First-principles data

Compound, Symmetry, Theory, "Calculated smallest direct band-gap energy Eg,dir [eV]", Calculated band gap including spin-orbit coupling [eV], Density [g/cm3], Energy above the lowest-energy combination of other phases [meV per atom]
tetragonal barium strontium titanium oxide (BaSr₂Ti₂O₇), "I4/mmm, No. 139", HSE06 hybrid DFT, 3.57, 3.38, 5.46, 12